Calculated properties

Q: What does BEEF-vdW give for the (100) surface of MoFePtNi [I-4m2] (7.2 Å film) (remark: doubtful)?
A: The vacuum work function is 4.83 eV.